Calculated properties

crystal & symmetry & system & functional & remark & result \\
\hline
diamond cubic Si & Fd-3m & In on Si's site next to interstitial Fe, in its lowest form at each charge & r2SCAN & - & lowest principal value of the force dipole tensor at defect charge q = +1, Fermi level at the top of the valence band (positive when it dilates the crystal) 6.5 eV; intermediate principal value of the elastic dipole tensor (positive = expansive) for charge state +1, Fermi level at the VBM 10.6 eV; maximum principal elastic dipole, charge +1, E$_F$ − E$_{VBM}$ = 0 (positive for expansion) 11.9 eV \\
amorphous Al$_3$O$_3$N network & - & one N2 molecule, at one cell's bottleneck, in a ring of 6 Al and 6 O atoms, centred 0.77 Å from the nearest atom of the undisturbed glass, closest contact N to Al 1.92 Å & transition-state theory on r2SCAN+rVV10 & not checked against measurements; a learned potential made the glass; bonds of the glass change; for the intact gas, which may also react with the glass; a lower path may be missing; uncertain by an order of magnitude or more; a real film may be far more permeable & decadic logarithm of the gas permeability coefficient in mol·m⁻¹·s⁻¹·Pa⁻¹ for that cell at infinite dilution and 25 °C -98.5; decadic logarithm of the gas permeability coefficient in mol·m⁻¹·s⁻¹·Pa⁻¹ for that cell at infinite dilution and 200 °C -67.9; decadic logarithm of the gas permeability coefficient in mol·m⁻¹·s⁻¹·Pa⁻¹ for that cell at infinite dilution and 400 °C -52.4 \\
monoclinic zirconium dioxide & - & F–F defect pair ($\mathrm{F_{O}}$–$\mathrm{F_{O}}$), charge +1, spin 1/2, on the O site with 3 Zr at a mean 2.09 Å and the O site with 3 Zr at a mean 2.09 Å, about C1 symmetry, nucleus: O with 4 Zr at 2.13 to 2.30 Å, 2.13 Å from the atom with the most spin & r2SCAN on HSE06 geometries & in a test radical the isotropic part was over 25% off the all-electron value & isotropic part of the ¹⁷O hyperfine tensor -3.86 MHz; axial component of the ¹⁷O hyperfine tensor, (A∥ − A$_{iso}$)/2 -6.94 MHz \\
cubic rhodium aluminide (RhAl) & No. 221 & vacancy-mediated Fe diffusion, on Rh's site, paired with a vacancy of Rh & r2SCAN & this method missed its lab check; an upper bound & diffusion activation energy at constant vacancy concentration 3.51 eV \\
TiN(111) covered by 2/3 ML O + 1/3 ML OH, both on the N sites that continue the bulk lattice & - & surface O atom (bonded to 3 Ti, and to Ti of the adsorbate; level with the adsorbate-free surface's top heavy atom; one of 3 alike) beside the adsorbed product of the step O-H* + TiCl4 → O-TiCl3* + HCl, coverage 1.08 per nm² & PBEsol ΔSCF on r2SCAN+rVV10 geometries & its lab check passed, but had no case like this; an idealized termination; the product may have lower forms & O 1s core-level binding energy (CLBE, Fermi-level reference, aligned to one measured peak) 530.68 eV \\
BaTiO$_3$ perovskite (1 Ga replacing Ti, 1 H interstitial, 8-f.u. cell) & - & lowest arrangement found, stress-free, space group P1, pseudocubic axes a ≤ b ≤ c & PBEsol on r2SCAN+rVV10 geometries & not checked against measurements & mean Z*$_{aa}$(Ba) 2.77 e; average Born effective charge of Ba along the b axis 2.77 e; site-averaged BEC of Ba along c 2.86 e; mean Z*$_{aa}$(Ti) 6.54 e; average Born effective charge of Ti along the b axis 5.92 e; site-averaged BEC of Ti along c 5.68 e \\
amorphous In-Zn oxide (In:Zn = 5:1) & - & Zn atom (bonded to 5 O at 1.98 to 2.49 Å), defect-free, quenched sample 7 & LAK on r2SCAN geometries & such values missed their lab check; a learned potential made the glass & nuclear quadrupole coupling constant C_Q of ⁶⁷Zn -17.2 MHz \\
a-SiO$_2$ carrying 2.1 trimethylsilyloxy groups and 2.1 OH per square nanometre & - & C atom (in C3H6O; bonded to O and 2 C, and to C of the surface) of reacted acetone (turned into C4H9O (with CH3 from the slab, on Si)), coverage 0.69 per nm² & HSE06 ΔSCF on r2SCAN+rVV10 geometries & its lab check passed, but had no case like this; one small patch, and a learned potential made the glass; the surface is metastable, as it has a lower form; other products may be lower & binding energy E$_b$ of the carbon 1s level with respect to the vacuum level of the surface without adsorbates (calibrated to one measured line) 291.50 eV \\
alpha-Al2O3 & R-3c & C on Al's site next to Mg on Al's site, charge -1, spin 1/2, about C1 symmetry, nucleus: Al with 6 O at 1.83 to 2.08 Å, 3.14 Å from the atom with the most spin & DD-PBE0 on HSE06 geometries & - & ²⁷Al nuclear quadrupole coupling constant (NQCC) 4.53 MHz; integrated spin magnetization in the atom's Voronoi volume 0.006 electrons \\
Si(SiH$_3$)F$_2$-H + H$_2$SO$_5$ reaction (aqueous Si-H oxidation, cluster model of Si) & - & 3 further explicit waters, etchant at 1 mol/L, its parts already together, multistep oxidation & ωB97M-V/C-PCM//B3LYP-D4 & this method missed its lab check; in ωB97M-V/SMD it lies below a neighboring minimum, so is no barrier from that side & free energy of TS1 (Si–O formation with H transfer) relative to the isolated reactants at 25 °C 67.6 kJ/mol \\
amorphous mixed oxide of indium, gallium and zinc in the atomic proportions 3:2:1 & - & O atom (bonded to 1 In and 2 Ga at 1.78 to 2.09 Å), defect-free, quenched sample 8 & LAK on r2SCAN geometries & such values missed their lab check; a learned potential made the glass & ¹⁷O QCC (C_Q) 4.59 MHz \\
cubic gallium phosphide (GaP) & No. 216 & P-site Si in the core of the 30° P-core Shockley partial, Burgers vector 1/6⟨112⟩, line along ⟨110⟩, glide plane (111), core structure: glide set, with its core atoms paired along the line, one defect per 15.4 Å of line & r2SCAN & not checked against measurements & bulk defect level (0/-1) above E$_v$ 0.08 eV \\
amorphous HfO$_2$ with 6.7 OH groups/nm² & - & F atom (bonded to C, and to Hf of the surface) of intact adsorbed CH3F, coverage 0.84 per nm² & r2SCAN ΔSCF on r2SCAN+rVV10 geometries & not checked against measurements; one small patch, and a learned potential made the glass & F 1s core-electron binding energy shift (ΔCEBE) relative to F bound to C in an isolated CH$_3$F molecule -0.58 eV; F 1s BE shift, initial-state part (reference: F bonded to C in gas-phase CH$_3$F) 1.31 eV; F 1s core-level shift minus its initial-state part, relative to F bonded to C in gas-phase CH$_3$F -1.89 eV \\
amorphous In-Ga-Zn oxide (In:Ga:Zn = 3:1:1) & - & Zn atom (bonded to 4 O; 3.15 Å from the defect) at an O vacancy (charge +2; the missing O was bonded to 2 In, 1 Ga and 1 Zn; nearest metals Zn at 2.3 Å, In at 2.5 Å, In at 2.7 Å, Ga at 2.9 Å and In at 3.1 Å) & r2SCAN & not checked against measurements; a learned potential made the glass; without the cell's charged background, about 0.2 eV higher per unit of positive charge; with the core hole its sign may differ & initial-state contribution to the Zn 1s binding energy shift from the average over Zn atoms in the defect-free film -0.32 eV; change in the atom's initial-state Zn 1s binding energy on introducing the defect 0.18 eV \\
reaction Ni(acac)2* → Ni(CH3C(O)CHC(CH2)O)(acac)* + H* on Ni/Si-terminated NiSi(111) precovered with 5.2 Cl per nm² & - & 1.54 nm² cell, acac: acetylacetonate & rev-vdW-DF2 & this method missed its lab check on clean surfaces' barriers; the layer rearranges into a higher form than its reference, and a lower one may exist; the search may have missed a lower arrangement of the layer & forward barrier E$_a$,fwd, referenced to the adsorbed reactant 1.31 eV \\
heavily lead-doped SnO$_2$ (P42/mnm) with 2.08% tin-site substitution (5.7×10²⁰ cm⁻³) & - & periodic array of neutral dopants, at the undoped r2SCAN lattice, no spin-orbit coupling & r2SCAN & not checked against measurements & folding-corrected conduction band slope dE/dk relative to the undoped band's, at the energy one electron per dopant would fill up to 0.96; Bloch spectral weight of the unfolded CB where E$_F$ would lie if each dopant donated one electron 90 %; Pb character of the conduction band at the Fermi level corresponding to one electron per dopant 8.0 %; site-projected conduction-band weight (replaced atom, before doping, at the level reached with one electron per dopant) 1.1 % \\